intermetallic CaAuZn3 (space group #63) by r²SCAN -> electric field gradient (EFG) Vzz at gold nuclei -11.8 ×10²¹ V/m², quadrupole asymmetry parameter for gold 0.28
intermetallic VRh2Pt8 (space group #12) by r²SCAN -> quadrupole asymmetry parameter for rhodium 0.11
samarium osmium silicide (SmOs2Si2) (space group #139) by r²SCAN -> electric field gradient (EFG) Vzz at osmium nuclei 18.2 ×10²¹ V/m², quadrupole asymmetry parameter for osmium 0.00, Os quadrupolar coupling constant CQ (absolute value) 379 MHz, highest ν_NQR(Os) 189 MHz
indium gallium oxide (In7GaO12) (space group #15), Ga_i defect, in the growth that favours it most by r²SCAN with HSE06 band edges (remark: further charges may be stable) -> E_f(q = +1, EF = E_VBM) 0.80 eV
body-centered cubic metallic lithium by RPBE -> longitudinal sound speed 5.94 km s⁻¹, shear wave velocity 2.87 km s⁻¹, Debye temperature 312 K [lab value: longitudinal speed of sound = 6030 m/s, or 6.03 km/s (bcc, 293 K), transverse speed of sound = 2820 m/s (at 12 MHz), Debye temperature = 344 K (bcc)]
chalcopyrite zinc tin diphosphide (space group #122), Mn_Sn defect, in the growth that favours it most by r²SCAN with HSE06 band edges -> formation energy for EF in the middle of the band gap 1.10 eV
intermetallic MnCoIr6 (space group #123) by r²SCAN with spin–orbit coupling -> magnetocrystalline anisotropy K 4.91 MJ/m³, magnetocrystalline anisotropy (MCA) 1.7 meV per magnetic atom
thallium copper tin sulfide (Tl2Cu2SnS4) (space group #72), on the r2SCAN structure by G0W0 from HSE06 -> calculated Eg (direct) 1.94 eV
zinc pyrosulfate (space group #2), at 300 K by r²SCAN -> cutoff frequency for 90% of the phonon heat transport in 100 nm grains 169 cm⁻¹
V4Si4O13 (space group P-1) by r²SCAN+U shifted to the HSE06 gap -> α at 589 nm (direct transitions only) 4.7 per μm
intermetallic Y4RhSn (space group #15) by r²SCAN -> electron spin polarisation at εF -15 %
lithium chromium vanadium oxide (LiCrV2O7) (space group #5) by r²SCAN with spin–orbit coupling -> orbital moment of Cr with magnetisation in the [1 0 0.73] direction -0.026 Bohr magnetons
intermetallic V5CoRu6 (space group #65) by r²SCAN with spin–orbit coupling -> magnetocrystalline anisotropy K 0.0059 MJ/m³, magnetocrystalline anisotropy (MCA) 0.0010 meV per magnetic atom
KPuTeCl2 (space group Cmcm) by r²SCAN+rVV10 -> quadrupole asymmetry parameter for tellurium 0.31
intermetallic Zr2TiZn2 (space group #65) by r²SCAN -> θCW -95 K
barium copper arsenide (BaCu4As2) (space group #166), n-type carriers by r²SCAN with spin–orbit coupling (remark: The undoped crystal's own electrons and holes change the coefficient by 10 μV/K or more up to 10²¹ per cm³ at 300 K, up to 10²¹ at 600 K and up to 10²¹ at 900 K, and the second set's often at heavier doping and lower temperature too. Those values hang on the overlap, and on giving electrons and holes the same relaxation time. r2SCAN can close a real gap) -> thermoelectric power at 900 K and a carrier density of 1e+18 cm⁻³ -4 uV/K, thermoelectric power at 900 K and a carrier density of 1e+19 cm⁻³ -4 uV/K, thermoelectric power at 900 K and a carrier density of 1e+20 cm⁻³ -5 uV/K
intermetallic HfRuRhSn (space group #119) by r²SCAN (remark: metallic, and in good metals electrons carry most of the heat) -> K/G 2.10, longitudinal speed of sound 5.18 km s⁻¹, transverse acoustic velocity 2.79 km s⁻¹, Debye-averaged speed of sound 3.12 km s⁻¹, Debye temperature 364 K, κph,min 0.92 W m-1 K-1
cobalt molybdenum silicide (Co2MoSi) (space group #123) by r²SCAN with spin–orbit coupling -> magnetocrystalline anisotropy K -0.94 MJ/m³, magnetocrystalline anisotropy (MCA) -0.13 meV per magnetic atom
intermetallic BaMg2IrIn (space group #123), 193Ir Mössbauer resonance by r²SCAN -> quadrupole splitting ΔEQ of Ir -1.12 mm/s, electric field gradient (EFG) Vzz at iridium nuclei -7.29 ×10²¹ V/m², quadrupole asymmetry parameter for iridium 0.00
intermetallic Y2MgCo2 (space group #15) by r²SCAN with spin–orbit coupling -> orbital moment of Y with magnetisation in the [0.49 0 1] direction -0.015 Bohr magnetons, orbital moment of Co with magnetisation in the [0.49 0 1] direction 0.068 Bohr magnetons
Ba3CdTc2O9 (space group P-3m1) by r²SCAN shifted to the HSE06 gap -> α at 589 nm (direct transitions only) 47 per μm
lanthanum magnesium zinc telluride (La2MgZnTe5) (space group #36), Gd_La defect, site 4a at 0 0.13 0.38, in the growth that favours it most by r²SCAN+rVV10 with HSE06 band edges -> E_f(q = 0, EF = E_VBM) 0.22 eV
BaAu2GeSe2S2 (space group C2) by r²SCAN+rVV10 -> Au quadrupolar coupling constant CQ (absolute value) 562 MHz, highest ν_NQR(Au) 281 MHz, quadrupole asymmetry parameter for germanium 0.27
barium calcium iridium oxide (Ba3CaIr2O9) (space group #164), 193Ir Mössbauer resonance by r²SCAN -> quadrupole splitting ΔEQ of Ir -0.51 mm/s, electric field gradient (EFG) Vzz at iridium nuclei -3.33 ×10²¹ V/m², quadrupole asymmetry parameter for iridium 0.00
samarium vanadium oxide (SmVO3) (space group #14) by r²SCAN+U -> rigidity modulus 91.1 GPa, elastic modulus (E) 237 GPa, Poisson's ratio σ 0.30, volumetric mass density 7.11 g/cm3, B 195 GPa, universal elastic anisotropy index 0.23 [lab value: SmVO3 (perovskite, Pnma): density = 7.03 g/cm³ (from unit-cell volume)]
Fe4Ni7Pt (space group P-1) by r²SCAN -> electric field gradient (EFG) Vzz at platinum nuclei -2.07 ×10²¹ V/m², quadrupole asymmetry parameter for platinum 0.41
LiAu2F8 (space group C2/m) by r²SCAN+rVV10 shifted to the HSE06 gap -> α at 589 nm (direct transitions only) 22 per μm
rock-salt VN (space group Fm-3m) by r²SCAN with spin–orbit coupling -> magnetocrystalline anisotropy K -0.13 MJ/m³, magnetocrystalline anisotropy (MCA) -0.015 meV per magnetic atom
AgTl2ICl4 (space group #10) by r²SCAN+rVV10 shifted to the HSE06 gap -> E_onset (direct absorption, α = 10/μm) 3.37 eV
Zn2Sr2O2SeS (space group #156), V_Sr defect, site 1b at 1/3 2/3 0.49, in the growth that favours it most by r²SCAN with HSE06 band edges -> E_f(q = +2, EF = E_VBM) 2.75 eV
nickel gold fluoride (NiAuF5) (space group #15) by r²SCAN+U -> Au quadrupolar coupling constant CQ (absolute value) 360 MHz, highest ν_NQR(Au) 186 MHz
thorium cobalt phosphide (ThCo2P2) (space group #129) by r²SCAN with spin–orbit coupling -> orbital magnetic moment of thorium with spins along c -0.017 Bohr magnetons, orbital moment per Th atom (M ∥ a) -0.016 Bohr magnetons